Simulation summary

Q: What does DFT (PBEsol) give for UCu₂P₂O₁₀ (C2/m) (+2% (010) biaxial strain)?
A: The computed band gap is 0.5 eV.

Task: estimate the DFT (PBEsol) result for Pt₂Pd₅ (C2/m) (+1% (001) biaxial strain).
Answer: computed band gap 0.0 eV

Q: What does vdW-DF-cx give for Ba₂CoAuN (P4/mmm) ((001)-plane biaxial strain: +1%, cell clamped out of plane)?
A: The computed band gap is 0.0 eV.

Task: estimate the r2SCANh result for Ag₂HfSO₆ (Fm-3m) (pressure: 2.5 GPa).
Answer: computed band gap 3.6 eV

Task: estimate the CAM-B3LYP result for BaSrAg2Te2F2 (P4mm).
Answer: computed band gap 4.8 eV

Task: estimate the DFT-LDA result for NaSnBr₃ (P2₁).
Answer: computed band gap 2.2 eV

Q: What does DFT (PBEsol) give for rutile SnO2 (P42/mnm) (+1.5% shear strain between [110] and [001]) (remark: doubtful: two programs disagree under PBEsol)?
A: The computed band gap is 1.0 eV.
As measured, SnO2 (P42/mnm) has a band gap of 3.5 eV (n-type electrode).

Task: estimate the GW (G0W0@HSE06) result for monoclinic Ag₂CO₃ (+2% [001] uniaxial strain).
Answer: computed band gap 2.9 eV
In the lab, unstrained Ag2CO3 (monoclinic, P21/m) shows a band gap of 2.5 eV.